DFT results

[HSE06 on r2SCAN geometries] amorphous In-Ga oxide (In:Ga = 2:1), In atom (bonded to 5 O; to 6 O without the defect; 2.65 Å from the defect) at an O vacancy (charge +2; the missing O was bonded to 3 In and 1 Ga; nearest metals Ga at 2.1 Å, In at 2.4 Å, In at 2.6 Å, Ga at 3.2 Å and In at 3.3 Å) (remark: such values missed their lab check, which had only other elements; a learned potential made the glass; the sign means little, as η is near 1): ¹¹⁵In NMR quadrupolar coupling parameter C_Q = -200 MHz
[LAK on r2SCAN geometries] amorphous ternary oxide containing indium and gallium in a mole ratio of 3 to 1, In atom (bonded to 4 O; to 5 O without the defect; 2.47 Å from the defect) at an O vacancy (charge +2; the missing O was bonded to 2 In and 1 Ga; nearest metals In at 2.5 Å, In at 2.6 Å, Ga at 2.9 Å, Ga at 3.1 Å and In at 3.5 Å) (remark: such values missed their lab check, which had only other elements; a learned potential made the glass): ¹¹⁵In NMR quadrupolar coupling parameter C_Q = -262 MHz
[HSE06 on r2SCAN geometries] a-InGaZnO4 (cooling rate 3 K/ps), In atom (bonded to 7 O; to 6 O without the defect; 3.65 Å from the defect) at an O vacancy (charge 0; the missing O was bonded to 2 Ga and 1 Zn; nearest metals Ga at 1.4 Å, Zn at 1.4 Å, Ga at 2.1 Å, Zn at 3.5 Å and Zn at 3.6 Å) (remark: such values missed their lab check, which had only other elements; a learned potential made the glass): ¹¹⁵In NMR quadrupolar coupling parameter C_Q = -77 MHz
[DFT (r2SCAN)] amorphous In-Ga-Zn oxide (In:Ga:Zn = 10:1:1), In atom (bonded to 5 O; 3.83 Å from the defect) at an O vacancy holding two H (charge 0; as two H on metals; the missing O was bonded to 3 In; nearest metals In at 1.7 Å, In at 2.3 Å, In at 2.3 Å, In at 3.1 Å and In at 3.6 Å) (remark: such values missed their lab check, which had only other elements; a learned potential made the glass): ¹¹⁵In NMR quadrupolar coupling parameter C_Q = -281 MHz, EFG asymmetry parameter η = 0.38
[DFT (r2SCAN)] non-crystalline In–Ga–Zn oxide with [In]:[Ga]:[Zn] = 2:1:2, In atom (bonded to 6 O at 2.10 to 2.36 Å), defect-free quenched configuration #4 (remark: such values missed their lab check, which had only other elements; a learned potential made the glass): ¹¹⁵In NMR quadrupolar coupling parameter C_Q = -214 MHz, EFG asymmetry parameter η = 0.24
[HSE06 on r2SCAN geometries] amorphous In-Ga-Zn oxide (In:Ga:Zn = 4:1:1), In atom (bonded to 6 O; 3.92 Å from the defect) at an O vacancy (charge 0; the missing O was bonded to 2 In and 1 Ga; nearest metals In at 1.6 Å, In at 1.8 Å, Ga at 2.8 Å, In at 3.2 Å and In at 3.9 Å) (remark: such values missed their lab check, which had only other elements; a learned potential made the glass; includes a lasting rearrangement of the glass): ¹¹⁵In NMR quadrupolar coupling parameter C_Q = 251 MHz
[LAK on r2SCAN geometries] non-crystalline In–Ga–Zn oxide with [In]:[Ga]:[Zn] = 2:3:1, In atom (bonded to 6 O; 2.87 Å from the defect) at interstitial H (charge -1; as a hydroxyl; nearest metals Ga at 2.5 Å, Ga at 2.6 Å, Ga at 2.6 Å, In at 2.9 Å and In at 2.9 Å) (remark: such values missed their lab check, which had only other elements; a learned potential made the glass; it may ionize in a larger cell; metals trap two of the electrons, and in HSE06 such forms are almost never as stable as charge +1; the sign means little, as η is near 1): ¹¹⁵In NMR quadrupolar coupling parameter C_Q = -151 MHz
[HSE06 on r2SCAN geometries] non-crystalline In–Ga–Zn oxide with [In]:[Ga]:[Zn] = 2:2:1, In atom (bonded to 6 O; 3.41 Å from the defect) at interstitial H (charge +1; as a hydroxyl; nearest metals Ga at 2.3 Å, Ga at 2.5 Å, Ga at 2.5 Å, In at 2.6 Å and Zn at 3.0 Å) (remark: such values missed their lab check, which had only other elements; a learned potential made the glass): ¹¹⁵In NMR quadrupolar coupling parameter C_Q = 162 MHz
[HSE06 on r2SCAN geometries] non-crystalline In–Ga–Zn oxide with [In]:[Ga]:[Zn] = 5:1:6, In atom (bonded to 6 O at 2.08 to 2.44 Å), defect-free quenched configuration #1 (remark: such values missed their lab check, which had only other elements; a learned potential made the glass): ¹¹⁵In NMR quadrupolar coupling parameter C_Q = -218 MHz
[DFT (r2SCAN)] amorphous In-Zn oxide (In:Zn = 1:1), In atom (bonded to 6 O; 2.81 Å from the defect) at interstitial H (charge +1; as a hydroxyl; nearest metals Zn at 2.4 Å, Zn at 2.6 Å, In at 2.6 Å, In at 2.8 Å and In at 3.0 Å) (remark: such values missed their lab check, which had only other elements; a learned potential made the glass): ¹¹⁵In NMR quadrupolar coupling parameter C_Q = -150 MHz, EFG asymmetry parameter η = 0.49
[DFT (r2SCAN)] amorphous ternary oxide containing indium and zinc in a mole ratio of 5 to 1, In atom (bonded to 6 O; 3.24 Å from the defect) at an O vacancy (charge +2; the missing O was bonded to 3 In; nearest metals In at 2.0 Å, In at 2.3 Å, In at 2.7 Å, In at 3.2 Å and In at 3.3 Å) (remark: such values missed their lab check, which had only other elements; a learned potential made the glass): ¹¹⁵In NMR quadrupolar coupling parameter C_Q = 307 MHz, EFG asymmetry parameter η = 0.40
[DFT (r2SCAN)] a-In2O3, In atom (bonded to 6 O at 2.10 to 2.30 Å) (the higher in coupling of 2 such), defect-free quenched configuration #1 (remark: such values missed their lab check, which had only other elements; a learned potential made the glass): ¹¹⁵In NMR quadrupolar coupling parameter C_Q = 180 MHz, EFG asymmetry parameter η = 0.80